Formula; Symmetry; Functional; Remark; min(E_non-FM) − EFM [meV per magnetic atom]
Zn₃Ni₄Fe; P4/mmm, No. 123; DFT (r2SCAN); -; -52
copper metavanadate (CuV₂O₆); P1̄, No. 2; r²SCAN+U; the magnetic order is undecided; -0.4